Simulation summary

According to SOGGA, a neutral native yttrium interstitial in Y2Cu2Ga [No. 12] (35-site supercell, all Δμ = 0 relative to the elemental phases) (remark: doubtful: it includes the strain energy of another functional's geometry) has a formation energy of 2.35 eV. According to r2SCAN, a neutral native gallium interstitial in In2Ga5As6Sb [No. 8] (42-site supercell, all Δμ = 0 relative to the elemental phases) (remark: doubtful: it includes the strain energy of another functional's geometry) has a formation energy of 2.54 eV. According to PET-OMat-S (machine-learned potential), neutral antisite arsenic on the phosphorus sublattice in Hf4Sb2AsP [No. 164] (32-site supercell, all Δμ = 0 relative to the elemental phases) has a formation energy of 0.77 eV. At the HSE06 level, a neutral vacant aluminum site (site 1 of 2) in Nb12MoAl3 [No. 47] (32-site supercell, all Δμ = 0 relative to the elemental phases) (remark: doubtful: it includes the strain energy of another functional's geometry) shows a formation energy of 4.57 eV.